DFT results

Formula  Symmetry  Case  Theory  Remark  Principal component of A(¹⁷⁷Hf) with the smallest absolute value [MHz]  Intermediate-magnitude principal value of the ¹⁷⁷Hf hyperfine tensor [MHz]  ¹⁷⁷Hf principal hyperfine coupling constant (largest in magnitude) [MHz]
monoclinic HfO2  P21/c  Sc on Hf's site next to a vacancy of O, charge +2, spin 1/2, on the O site with 3 Hf at a mean 2.08 Å, about C1 symmetry, nucleus: Hf with 7 O at 2.03 to 2.23 Å, 2.19 Å from the atom with the most spin  DFT-HSE06  the isotropic part lacks core polarization  -11.8  -12.5  -13.3
zircon-type hafnium(IV) silicate  -  F-vacancy pair (F_O–V_Hf), charge 0, spin 1/2, about C1 symmetry, nucleus: Hf with 8 O at 2.11 to 2.27 Å, 4.17 Å from the atom with the most spin  DFT-HSE06  this charge is never the stable one; the isotropic part lacks core polarization  -1.06  -1.43  -1.53
ordered Hf0.5Zr0.5O2  #7  La-Y pair (La_Zr–Y_Zr), polar orthorhombic phase, Hf and Zr in alternate (001) planes, charge -1, spin 1/2, about C1 symmetry, nucleus: Hf with 7 O at 2.03 to 2.26 Å, 2.06 Å from the atom with the most spin  DFT-HSE06  this charge is never the stable one; the isotropic part lacks core polarization  -25.0  -25.2  -27.5
alpha-aluminium oxide  #167  Hf-H pair (Hf_Al–H_i), charge -1, spin 1/2, about C1 symmetry, nucleus: Hf with 1 H at 1.76 Å and 6 O at 2.07 to 2.21 Å, part of the defect and with the most spin  DFT-HSE06  hardly checked against measurements for such a metal; the orbital term is left out, and may be large; the isotropic part lacks core polarization  -55.4  -97.3  -118